First-principles data

Compound; Functional; Remark; Result
N on O's site in amorphous InGaZnO4 of low density (5.53 g/cm³); HSE06 (relaxed in HSE06); "a learned potential made the glass; not checked against measurements, and a related check on crystals missed"; "σ[ε(+1/-1)], site-to-site 0.26 eV; σ[ε(+1/0)], site-to-site 0.56 eV; σ[ε(0/-1)], site-to-site 0.27 eV; standard deviation σ of the site-resolved (+1/-1) charge-state transition levels referenced to the valence-band maximum 0.31 eV; standard deviation σ of the site-resolved (+1/0) charge-state transition levels referenced to the valence-band maximum 0.59 eV; standard deviation σ of the site-resolved (0/-1) charge-state transition levels referenced to the valence-band maximum 0.30 eV"
V_O filled by two H in amorphous In-Ga-O, In:Ga = 2:1; DD-PBE0; "a learned potential made the glass; not checked against measurements"; "σ[ε(+2/0)], site-to-site 0.16 eV; transition energy E(+2/0), standard deviation over sites, after any downhill jump in each charge state 0.19 eV"